Simulation summary

[PBE0] monoclinic HfO2 in P21/c, S on O's site next to Sn on Hf's site (remark: a level of S_O–Sn_Hf may be missing): binding energy (positive if they attract) (S_O(+4) + Sn_Hf(0) → S_O–Sn_Hf(+4)) = 0.49 eV, binding energy (positive if they attract) (S_O(+2) + Sn_Hf(0) → S_O–Sn_Hf(+2)) = 0.28 eV, binding energy (positive if they attract) (S_O(0) + Sn_Hf(0) → S_O–Sn_Hf(0)) = 0.74 eV, binding energy (positive if they attract) (S_O(0) + Sn_Hf(-2) → S_O–Sn_Hf(-2)) = 0.64 eV
[HSE06] 4H-SiC, nitrogen-oxygen pair (N_i–O_C) (remark: O_C–N_i(+1) can rearrange into a lower defect; O_C–N_i can rearrange into a lower defect; N_i can rearrange into a lower defect): binding energy (positive if they attract) (O_C(+2) + N_i(-1) → O_C–N_i(+1)) = 2.95 eV
[HSE06] alpha-quartz SiO2 in P3221, F on O's site next to interstitial F (remark: F_i can rearrange into a lower defect): binding energy (positive if they attract) (Fermi level at mid-gap) = 3.17 eV, binding energy (positive if they attract) (Fermi level at the conduction band's bottom) = -0.61 eV
[HSE06] monoclinic ZrO2 in P21/c, germanium-carbon pair (Ge_Zr–C_O) (remark: the host may rearrange around C_O–Ge_Zr(+6); C_O–Ge_Zr(+6) may not be converged; C_O(+6) may not be converged): binding energy (positive if they attract) (C_O(+6) + Ge_Zr(0) → C_O–Ge_Zr(+6)) = 1.00 eV
[PBE0] α-Al2O3 in R-3c, magnesium-carbon pair (Mg_Al–C_Al): binding energy (positive if they attract) (C_Al(+2) + Mg_Al(+1) → C_Al–Mg_Al(+3)) = 0.87 eV, binding energy (positive if they attract) (C_Al(+2) + Mg_Al(0) → C_Al–Mg_Al(+2)) = 1.08 eV, binding energy (positive if they attract) (C_Al(+1) + Mg_Al(0) → C_Al–Mg_Al(+1)) = 1.12 eV, binding energy (positive if they attract) (C_Al(+1) + Mg_Al(-1) → C_Al–Mg_Al(0)) = 0.82 eV, binding energy (positive if they attract) (C_Al(0) + Mg_Al(-1) → C_Al–Mg_Al(-1)) = 0.36 eV, binding energy (positive if they attract) (C_Al(-1) + Mg_Al(-1) → C_Al–Mg_Al(-2)) = -0.06 eV
[r²SCAN] ordered Hf0.5Zr0.5O2 in Pc, yttrium-tantalum pair (Y_Hf–Ta_Hf), an ordered alloy (remark: some electrons of Ta_Hf–Y_Hf(-5) may be the host's own; Ta_Hf–Y_Hf(-5) may not be converged; some electrons of Ta_Hf(-4) may be the host's own): binding energy (positive if they attract) (Ta_Hf(-4) + Y_Hf(-1) → Ta_Hf–Y_Hf(-5)) = -0.32 eV
[HSE06] bixbyite In2O3 in Ia-3, N on O's site next to Ti on In's site: binding energy (positive if they attract) (Fermi level at mid-gap) = 0.48 eV, binding energy (positive if they attract) (Fermi level at the conduction band's bottom) = 0.53 eV, binding energy (positive if they attract) (between neutral defects) = 1.21 eV
[HSE06] wurtzite GaN in P63mc, cadmium-arsenic pair (Cd_Ga–As_N) (remark: As_N–Cd_Ga can rearrange into a lower defect): binding energy (positive if they attract) (As_N(+1) + Cd_Ga(0) → As_N–Cd_Ga(+1)) = 0.95 eV, binding energy (positive if they attract) (As_N(0) + Cd_Ga(0) → As_N–Cd_Ga(0)) = 0.85 eV, binding energy (positive if they attract) (As_N(0) + Cd_Ga(-1) → As_N–Cd_Ga(-1)) = -0.19 eV
[HSE06] diamond-cubic Ge in Fd-3m, silicon-carbon pair (Si_Ge–C_Ge): binding energy (positive if they attract) (C_Ge(0) + Si_Ge(0) → C_Ge–Si_Ge(0)) = 0.11 eV
[r²SCAN] zinc-blende GaAs, vacancy-nitrogen pair (V_Ga–N_As) (remark: v_Ga can rearrange into a lower defect): binding energy (positive if they attract) (N_As(0) + v_Ga(-1) → N_As–v_Ga(-1)) = 0.37 eV, binding energy (positive if they attract) (N_As(0) + v_Ga(-2) → N_As–v_Ga(-2)) = 0.45 eV, binding energy (positive if they attract) (N_As(0) + v_Ga(-3) → N_As–v_Ga(-3)) = 0.48 eV
[r²SCAN] wurtzite AlN in P63mc, zinc-titanium pair (Zn_Al–Ti_Al): binding energy (positive if they attract) (Ti_Al(+1) + Zn_Al(0) → Ti_Al–Zn_Al(+1)) = 0.19 eV, binding energy (positive if they attract) (Ti_Al(+1) + Zn_Al(-1) → Ti_Al–Zn_Al(0)) = 0.68 eV, binding energy (positive if they attract) (Ti_Al(0) + Zn_Al(-1) → Ti_Al–Zn_Al(-1)) = 0.15 eV